Q: What does r²SCANh give for ordered MgGa1.875Al0.125SiAs4 (I-4)?
A: The computed band gap is 1.71 eV.

Task: estimate the DFT-r2SCAN result for intermetallic Ta6Ga5(10-10) surface (P63/mmc).
Answer: surface energy 2.28 J/m²

Q: What does DFT-r2SCAN give for magnesium manganese cobalt germanide (Mg16MnCo15Ge16) (I-42m)?
A: The computed band gap is 0.00 eV.

Q: What does RPBE give for cubic antiperovskite Ca3PbO (remark: +3.58 eV on another face)?
A: The adsorption energy of C by RPBE is 3.85 eV.

Q: What does DFT-r2SCAN give for the point defect Cl_i in hafnium zirconium nitride (HfZr2N4) (Cmcm)?
A: The volume that one added Cl atom takes up is 26.9 Å³ and the change of the cell's net moment with one Cl atom added is 0.00 μB.

Q: What does DFT-r2SCAN give for intermetallic GdPtZn2(112) surface (Cmcm)?
A: The work function is 3.76 eV.

Task: estimate the DFT-r2SCAN result for Zn3P2S8 (P-4n2).
Answer: energy of formation -0.58 eV per atom

Q: What does DFT-r2SCAN give for zirconium nickel gallium antimonide (Zr2Ni2GaSb) (I-42d)?
A: The energy of formation is -0.79 eV per atom.

Task: estimate the r²SCAN+rVV10 result for yttrium silver telluride (YAgTe2) (P-421m).
Answer: shear modulus 23 GPa and Young's modulus 59 GPa

Task: estimate the DFT-PBEsol result for rock-salt NdTe(100) surface.
Answer: work function 3.15 eV

Q: What does DFT-HSE06 give for thallium neodymium telluride (TlNdTe2) (R-3m) (remark: 4f levels left out)?
A: The computed least direct gap is 1.80 eV and the computed band gap with spin-orbit coupling is 0.82 eV.

Task: estimate the r²SCAN+rVV10 result for niobium indium arsenide (NbIn15As16) (I-43m).
Answer: energy of formation -0.32 eV per atom

Q: What does DFT-r2SCAN give for intermetallic Ta4Nb4Ru(20-3) surface (C2/m)?
A: The work function is 3.62 eV.

Task: estimate the DFT-HSE06 result for cesium sodium lanthanum hydride (Cs2NaLaH6) (Fm-3m).
Answer: energy of formation -0.26 eV per atom

Q: What does DFT-r2SCAN give for cubic spinel ZnGa2O4?
A: The depth of the self-trapped hole's level is 0.95 eV and the hole self-trapping energy is 0.202 eV.

Q: What does DFT-PBEsol give for intermetallic Sr2Ag3In (Cm)?
A: The bulk modulus is 48 GPa.

Q: What does DFT-r2SCAN give for magnesium hafnium oxide (MgHfO3) (R3c)?
A: The volume is 11.4 Å³ per atom.

Task: estimate the DFT-r2SCAN result for the (01-12) surface of In2HfF6 (P-3m1) (remark: perhaps lowered by a distortion).
Answer: surface energy 0.13 J/m²

Task: estimate the DFT-HSE06 result for ordered Mg0.5Hg0.5SnP2 (I-4).
Answer: computed least direct gap 1.36 eV

Task: estimate the DFT-r2SCAN result for TlPO3 (P-421c).
Answer: shear modulus 7 GPa and Young's modulus 20 GPa

Task: estimate the the study of a defect (r²SCAN+rVV10, against HSE06's band edges) result for the point defect Cr_Sc in intermetallic Ba3ScBi3 (Cmce).
Answer: defect's formation energy in mid-gap, under the growth that favours it 1.19 eV and defect's formation energy in mid-gap on its cheapest site, under the growth that favours it 1.19 eV

Q: What does DFT-r2SCAN give for Th4GeAs3(100) surface (Pm-3m)?
A: The adsorption energy of whole NH3 in r2SCAN is -0.91 eV.

Task: estimate the DFT-r2SCAN result for Sc5SbSe4 (Immm).
Answer: shear modulus 45 GPa and Young's modulus 114 GPa

Task: estimate the r²SCAN, from the elastic constants result for Hf3Ge2 (P4/mbm).
Answer: longitudinal sound speed of a polycrystal 4.71 km/s, shear sound speed of a polycrystal 2.78 km/s and Debye temperature from the elastic constants 344 K

Task: estimate the DFT-r2SCAN result for Li4AlSbO6 (C2).
Answer: volume 8.9 Å³ per atom

Task: estimate the rev-vdW-DF2 result for Sb2Se2S (R3m).
Answer: net moment 0.00 μB per atom

Q: What does DFT-HSE06 give for ordered Ba0.5Ca0.5In2Se4 (Fddd)?
A: The computed least direct gap is 2.55 eV, the computed band gap with spin-orbit coupling is 2.44 eV, the density is 5.01 g/cm³ and the energy above competing phases is 9 meV/atom.

Q: What does r²SCAN+rVV10 give for a (010)-oriented surface of cesium yttrium mercury selenide (CsYHgSe3) (Cmcm)?
A: The ionization potential is 3.01 eV.

Task: estimate the DFT-r2SCAN result for the neutral point defect V_O in nickel titanium oxide (Ni2TiO4) (Fd-3m).
Answer: change of the net moment by a vacancy 0.00 μB

Q: What does r²SCAN+rVV10 give for a neutral I vacancy in AuHg4I2 (I4/mmm) (I-rich)?
A: The defect formation energy is 1.52 eV.

Task: estimate the r²SCAN+rVV10 result for intermetallic K2AuBi (Cmcm).
Answer: bulk modulus 19 GPa

Task: estimate the DFT-r2SCAN result for ordered Hg0.125Zn1.875SiO5 (P1).
Answer: computed band gap 2.52 eV